bare W(110) vs. amorphous Si3N4 (4.3 nm⁻² NH2, 4.3 nm⁻² NH), initial uptake of HfCl4 after the inhibitor iodoethane (100 Pa; a layer with a one-molecule gap in each cell wherever it stays), precursor partial pressure 10 Pa
functional: transition-state theory on optB88-vdW//r²SCAN+rVV10 (no better than guessing on published processes)
remark: r2SCAN+rVV10 missed its lab check on sticking probabilities; first steps on ideal surfaces, not a film's selectivity; one patch of a glass that a learned potential made; the limits are for a further step that takes 1 s or no time; the slab has a lower form; this approach missed its lab check on selectivity; uptake on Si3N4 may be too high; uptake on W(110) may be too high
lower limit of log10 of the uptake rate on W(110) over that on Si3N4 (350 °C): -3.1
upper limit of log10 of the uptake rate on W(110) over that on Si3N4 (350 °C): 0.0